{"formula": "CsCl-type CaPd", "xc": "r2SCAN", "square root of the per-axis mean-square displacement (MSD) of Ca at 0 K [angstrom]": 0.054, "square root of the per-axis mean-square displacement (MSD) of Pd at 0 K [angstrom]": 0.050}
{"formula": "HfNiGe", "sg": "F-43m", "xc": "r2SCAN", "square root of the per-axis mean-square displacement (MSD) of Hf at 0 K [angstrom]": 0.028, "square root of the per-axis mean-square displacement (MSD) of Ni at 0 K [angstrom]": 0.038, "square root of the per-axis mean-square displacement (MSD) of Ge at 0 K [angstrom]": 0.036}
{"formula": "Ba3Hf2MoO9", "sg": "C2/m", "xc": "r2SCAN+U", "square root of the per-axis mean-square displacement (MSD) of Ba at 0 K [angstrom]": 0.036, "square root of the per-axis mean-square displacement (MSD) of Hf at 0 K [angstrom]": 0.026, "square root of the per-axis mean-square displacement (MSD) of Mo at 0 K [angstrom]": 0.029, "square root of the per-axis mean-square displacement (MSD) of O at 0 K [angstrom]": 0.059}
{"formula": "CsFeMo2O8", "sg": "P-3", "xc": "r2SCAN+U", "square root of the per-axis mean-square displacement (MSD) of Cs at 0 K [angstrom]": 0.049, "square root of the per-axis mean-square displacement (MSD) of Fe at 0 K [angstrom]": 0.043, "square root of the per-axis mean-square displacement (MSD) of Mo at 0 K [angstrom]": 0.038, "square root of the per-axis mean-square displacement (MSD) of O at 0 K [angstrom]": 0.069}